Compound & Symmetry & Method & E_onset (direct absorption, α = 1/μm) [eV] & Calculated absorption edge offset above E_g [eV] & E_onset (direct absorption, α = 10/μm) [eV] & Direct absorption coefficient at 589 nm [per μm] & Ideal solar cell efficiency for a 0.5 μm thick absorber with direct absorption only [%] \\
\hline
cesium tetraazidopalladate(II) & P2₁/c, #14 & r2SCAN shifted to the HSE06 gap & 3.13 & 0.13 & 3.93 & 0.00 & 1.5 \\